First-principles data

pyrite-type SiN2, Na-on-Si substitution (Na_Si), 1-in-16 replacement by hybrid DFT (HSE06) -> computed maximum bandgap in the neighbourhood of the Fermi energy 5.854 eV, computed energy gap between occupied and unoccupied states 0.000 eV
WV3Se8 in Cm by HSE06+D3(BJ) -> net spin moment 0.25 Bohr magnetons per atom
Li2ZnSiSeSTe2 in No. 1 by SOGGA -> ΔH_f -0.64 eV/atom
Nb2MnSi2 in P4/mbm, Sb substituting for Si, 1 in 12 by hybrid DFT (HSE06) (remark: not the ground state; doubtful: it includes the strain energy of another functional's geometry) -> energy of substitution 2.29 eV
MnFe2Rh9 in No. 123, neutral Rh-site vacancy (V_Rh) (site 1 of 4), 48-atom simulation cell by DFT (r2SCAN) (remark: not the ground state) -> average nearest-neighbor outward relaxation at the defect site -0.028 Å, largest displacement magnitude among host-lattice atoms 0.058 Å
beta-zirconium monosilicide by AM05 -> electronic density of states near the Fermi level (within about 0.2 eV) 0.281 states/eV per atom, average v_F 4.810 10⁵ m/s
CaPt3B in No. 187, C-on-B substitution (C_B), 1-in-6 replacement by DFT (PBEsol) -> electronic density of states near the Fermi level (within about 0.4 eV) 0.247 states/eV per atom
Sr4RhAg in No. 15 by optB88-vdW (remark: doubtful: it includes the strain energy of another functional's geometry) -> ΔH_f -0.34 eV/atom
rhombohedral trinickel diselenide(10-10), 8.6 Å slab by r2SCAN+rVV10 -> E_vac − E_F 5.02 eV
CaLa2Pd2 in No. 127, neutral Ca-site vacancy (V_Ca), 30-atom supercell, referenced to the pure elements by r2SCAN+SOC (remark: doubtful: it includes the strain energy of another functional's geometry) -> formation energy E_f 1.10 eV
PdNiTe in Pnma, (010) surface, 5.6 Å film by DFT (LDA) (remark: doubtful: it includes the strain energy of another functional's geometry) -> specific surface energy 1.33 J/m^2
2H-silver aluminum oxide, Pt-on-Al substitution (Pt_Al), 12.5% Pt doping by hybrid DFT (HSE06) (remark: doubtful) -> M_tot per cell 0.500 μ_B, largest atomic spin magnetic moment 0.270 μ_B
Sc2ZrIr9 in No. 123, neutral interstitial N (N_i), 24-atom simulation cell by DFT (r2SCAN) -> electronic density of states near the Fermi level (within about 0.4 eV) 0.665 states/eV per atom
RuRh2Pt in I-4m2, (100) surface, 3.8 Å film by hybrid DFT (HSE06) -> E_vac − E_F 5.25 eV
TiTaNi2Si2(010) in No. 38, 7.9 Å slab by DFT (r2SCAN) -> mean NN distance 2.411 Å, vertical distance between the film's topmost and bottommost nuclei 6.190 Å, minimum distance between any two atoms 2.294 Å
Y2Hf4C3N3 in No. 10 by DFT (PBEsol) -> electronic density of states near the Fermi level (within about 0.4 eV) 0.166 states/eV per atom
Fe5Co2Pt2Ni(110) in No. 99, 7.6 Å slab by r2SCAN+rVV10 (remark: doubtful: it includes the strain energy of another functional's geometry) -> specific surface energy 2.64 J/m^2
MnCo4Al5 in No. 123 by PBEsol+DMFT -> highest long-lived on-site d-electron moment in the paramagnetic (PM) phase 2.209 μ_B, maximum instantaneous local moment of a d shell 2.735 μ_B
NiPtAl in Pnma by hybrid DFT (HSE06) -> electronic density of states near the Fermi level (within about 0.4 eV) 0.327 states/eV per atom, largest normal-mode wavenumber at the simulation cell's Brillouin-zone center 342.8 cm-1, ΔE_mix vs. Pnma Pt2Al and Pnma Ni2Al -33.96 meV/atom
Fe2Co8Ni5Pd in Cm by EAM (force field) -> cell volume per atom 11.4 Å³ per atom
LuFeO3 orthoferrite by hybrid DFT (HSE06) -> net spin moment 1.00 Bohr magnetons per atom [experimental value: saturation moment per atom 0.0108 μB (orthoferrite, in a saturating field, weak ferromagnetic moment of canted antiferromagnet)]
Heusler TaCo2Al, Pd-on-Ta substitution (Pd_Ta), 1-in-8 replacement by DFT (r2SCAN) (remark: doubtful) -> energy of substitution 1.72 eV
MoSn4S10 in No. 12, free-standing 2D crystal, 2-layer by DFT (LDA) -> net spin moment 0.06 Bohr magnetons per atom
rhombohedral CrCl3 in R-3 by rev-vdW-DF2 -> ΔH_f -1.28 eV/atom [experimental value: CrCl3 (hexagonal): formation enthalpy -1.459 eV/atom (298 K)]
Ti3Pd3Ge2Si in P-62m, (10-10) surface, 11.3 Å film by DFT (PBEsol) -> specific surface energy 2.24 J/m^2
CaMgTi2O6 in No. 146 by PBEsol+U -> computed maximum bandgap in the neighbourhood of the Fermi energy 4.066 eV, computed energy gap between occupied and unoccupied states 4.066 eV
Ca2PbBr6 in No. 12, free-standing 2D crystal, 1-layer slab by HISS+SOC -> computed direct gap E_g,dir 4.230 eV
Ni2Cu(001) in No. 15, 4.0 Å slab by PBEsol+DMFT -> highest long-lived on-site d-electron moment in the paramagnetic (PM) phase 0.476 μ_B, maximum instantaneous local moment of a d shell 1.022 μ_B, mass enhancement m*/m 3.269
LaNiGa in No. 194 by PET-OMat-S (machine-learned potential) (remark: doubtful: it relaxed to a cell whose proportions differ from the given one's by over 8%) -> modulus of rigidity (Hill average) 14.56 GPa, VRH Young's modulus 40.89 GPa, elastic stiffness constant C11 105.4 GPa, elastic stiffness constant C12 80.65 GPa, elastic stiffness constant C13 62.44 GPa, elastic stiffness constant C33 65.91 GPa
NaCd2InS4 in I-42m by DFT (LDA) -> directionally averaged hole effective mass (harmonic mean) 0.393 mₑ
body-centered cubic tungsten, substitutional Ce (Ce_W), 1-in-32 replacement by r2SCAN+D3(BJ)-ATM+SOC -> energy of substitution 2.97 eV
magnesium germanium nitride in No. 14 by DFT (r2SCAN) -> cell volume per atom 12.4 Å³ per atom